Computed values

## Fe64MnSi63 in Pm-3m
r²SCAN results
cohesive energy: 4.92 eV/atom